{"formula": "trigonal Zr10AlIn6Sn", "sg": "P-31m, No. 162", "xc": "SevenNet-l3i5 (machine-learned potential)", "formation energy from the elements [eV/atom]": -0.35}